Computed values

Compound, Symmetry, System, Method, Remark, Transition level above valence band (0/-1) [eV], Transition level below conduction band (0/-1) [eV]
SrMg3SiN4, I41/a, Al atom occupying a Si lattice site (Al(Si)), HSE06 hybrid DFT, further charges may be stable, 0.35, 3.42